Simulation summary

When Au on V's site in VN (space group P-6m2) (rich limits set by the pure elements or spontaneous vacancies, ignoring other compounds) is calculated with PBEsol on r²SCAN geometries (remark: not checked against measurements), the solution energy of Au under V-rich conditions, relative to bulk Au is 7.47 eV and the solution energy of Au under N-rich conditions, relative to bulk Au is 4.71 eV. We ran TASK on r²SCAN geometries on MgZnO$_2$ in space group Pmc2₁ with 3.12% W substitution on the Mg sublattice, 6.6×10²⁰ cm⁻³ (ordered alloy host, neutral dopants in a periodic supercell, lattice fixed at undoped r2SCAN values, C$_s$ site, without spin-orbit coupling) (remark: not checked against measurements; another form is close in energy, and other methods may prefer it) and found that its Fermi-surface band velocity as a fraction of the undoped band's, corrected for folding by the dopant superlattice is 0.93, its spectral weight retained by the unfolded band at E$_F$ is 86 %, its W contribution to the band at the Fermi level is 7.7 % and its contribution of the replaced host atom to the band at the Fermi surface before doping is 0.3 %. When atomic H adsorbed on Si-terminated tetragonal WSi2(112) precovered with 9.6 H per nm² (1.24 nm² cell) is calculated with rev-vdW-DF2 (remark: this method missed its lab check on clean surfaces; the layer rearranges into a higher form than its reference, and a lower one may exist), the reaction energy of formation from gaseous H$_2$ is 0.01 eV and the weakening of adsorption relative to the clean surface (positive if weaker) is 0.58 eV. When the reaction Hf(HN(CH3)2)(N(CH3)2)2N* → Hf(N(CH3)2)2N* + HN(CH3)2* on Hf/N-terminated HfN(100) is calculated with harmonic transition-state theory on RPBE//rev-vdW-DF2 (remark: no saddle, and the path may rise further), the log10(k$_f$/s⁻¹) at 200 °C is 10.3, the log10(k$_f$/s⁻¹) at 300 °C is 11.0, the log10(k$_f$/s⁻¹) at 400 °C is 11.4 and the base-10 logarithm of the per-site reverse rate constant in s⁻¹ at 300 °C and unit coverages is 13.1. When an O atom (bonded to H and C, and to Cu of the surface; donating an H bond to O) of intact adsorbed iPrOH on bare Cu$_2$O(111) surface (adsorbed at an areal density of 0.81/nm²) is calculated with r²SCAN ΔSCF on r²SCAN+rVV10 geometries (remark: not checked against measurements; another termination may be more stable; the surface is metastable, as it has a lower form; includes a rearrangement of the slab), the O 1s core-level shift (CLS) vs. O bonded to H and C in gas-phase iPrOH is 0.08 eV, the initial-state part of the O 1s shift (relative to O bonded to H and C in gaseous iPrOH) is 2.50 eV and the final-state (screening) part of the O 1s shift (relative to O bonded to H and C in gaseous iPrOH) is -2.42 eV. When the gas-phase reaction Sc(OH)Br$_2$ + H$_2$O → Sc(OH)$_2$Br + HBr is calculated with collision-limit rate theory on ωB97M-V//ωB97X-D3(BJ) (remark: this method missed its lab check on rates; no saddle was found, and the real rate may be far lower; the pair may be trapped as a complex), the common logarithm of an upper bound on the second-order rate coefficient in cm³ molecule⁻¹ s⁻¹ at 100 °C in the infinite-pressure limit is -14.0, the common logarithm of an upper bound on the second-order rate coefficient in cm³ molecule⁻¹ s⁻¹ at 200 °C in the infinite-pressure limit is -12.9, the common logarithm of an upper bound on the second-order rate coefficient in cm³ molecule⁻¹ s⁻¹ at 300 °C in the infinite-pressure limit is -12.1 and the common logarithm of an upper bound on the second-order rate coefficient in cm³ molecule⁻¹ s⁻¹ at 400 °C in the infinite-pressure limit is -11.6. We ran ωB97X-D3(BJ) on the activated complex of the bimolecular gas-phase abstraction in which Ti(CH$_3$)Cl$_3$ and CH$_3$ react to form Ti(CH$_2$)Cl$_3$ and CH$_4$ (along the doublet reaction coordinate) and found that its imaginary frequency magnitude is 1575 cm^-1, its sum of Hirshfeld charges on the atoms of the first reactant is -0.07 e and its sum of atomic spin populations over the first reactant is 0.46. We ran RPBE on r²SCAN geometries on a Pd$_\text{Al}$ center in V$_2$AlC (space group P6$_3$/mmc) (remark: not checked against measurements) and found that its dissolution energy of Pd with elemental bulk Pd and Al as reference states is 0.12 eV. When a Ga atom (bonded to 4 O at 1.77 to 1.88 Å) in amorphous oxide of In and Ga in the atomic ratio 1:5 (defect-free, melt-quenched sample 4) is calculated with r²SCAN with semicore states (remark: such values missed their lab check; a learned potential made the glass), the ⁷¹Ga NMR quadrupolar coupling parameter C_Q is -18.1 MHz. We ran rev-vdW-DF2 on r²SCAN+rVV10 geometries on the reaction Si-O + H2 → Si-H + H-O of one molecule with one Si-O bond in Al$_2$SiO$_5$ glass (attack at Si with 5 O nearest neighbors, breaking a typical 1.62 Å bond to O, which has 1 Si and 2 Al neighbors and bond angles of 93° and 132° with that bond) (remark: the same calculation in r2SCAN+rVV10 missed its lab check on reaction energies; a learned potential made the glass; other bonds change too; the search is unsure in glasses with a metal; the attacked bond doesn't fully break) and found that its reaction energy ΔE referenced to the isolated molecule and the bare glass, negative if favorable is 1.51 eV. When In substituting for Si at the Si-core Lomer edge dislocation in SiC (space group F$\bar{4}$3m) (Burgers vector 1/2⟨110⟩, line along ⟨110⟩, glide plane (001), core structure: 5/7 ring, one defect per 12.3 Å of line) is calculated with r2SCAN meta-GGA (remark: not checked against measurements; the crystal between the cell's cores is strongly sheared), the charge transition level ε(0/-1) at the dislocation core, relative to the bulk VBM is 0.54 eV and the charge transition level ε(0/-1) in the bulk, relative to the VBM is 0.29 eV. When the elementary step *CH$_3$CCHC → *CH$_2$CCHC + *H over Sc/Si-terminated ScSi(010) (lattice parameters ordered c < a < b) is calculated with r²SCAN+rVV10//rev-vdW-DF2 (remark: the same calculation in rev-vdW-DF2 missed its lab check), the activation barrier relative to the adsorbed reactant is 1.26 eV.